Calculated properties

1. CoNiAgIr in Pmm2, +1% uniaxial strain along [010]: DFT-r2SCAN (remark: doubtful) lowest optical phonon at the zone centre (negative if imaginary) 71.83 cm⁻¹
2. ordered Cu2ZnSi0.5Ge0.5S4 in Pm: DFT-HSE06 lowest optical phonon at the zone centre (negative if imaginary) 63.64 cm⁻¹
3. ordered Mg0.25Cd0.75Te in R3m: DFT-r2SCAN lowest optical phonon at the zone centre (negative if imaginary) 24.32 cm⁻¹, mean lattice thermal conductivity at 300 K 5.020 W/(m K), lattice thermal conductivity across the c axis at 300 K 5.482 W/(m K), mean lattice thermal conductivity at 300 K with a single isotope of each element 5.121 W/(m K)
4. HfTaMo2 in Fm-3m: DFT-PBEsol lowest optical phonon at the zone centre (negative if imaginary) 155.3 cm⁻¹, electron-phonon coupling constant λ 0.662, electrons' mean free path at 300 K 5.353 nm
5. Al3BN2Sb2 in Cm: DFT-r2SCAN lowest optical phonon at the zone centre (negative if imaginary) 81.46 cm⁻¹
6. Pt3Cd in Pm-3m: AM05 (remark: doubtful: differences from other cells or methods may come from unequal k-meshes, smearings or other settings) lowest optical phonon at the zone centre (negative if imaginary) 118.2 cm⁻¹
7. TaNbWSi6 in P2: DFT-PBEsol lowest optical phonon at the zone centre (negative if imaginary) 131.0 cm⁻¹, electron-phonon coupling constant λ 0.295, electrons' mean free path at 300 K 7.927 nm
8. InAl2NAs2 in I-4m2, +1% biaxial strain in the (001) plane: DFT-r2SCAN lowest optical phonon at the zone centre (negative if imaginary) 64.07 cm⁻¹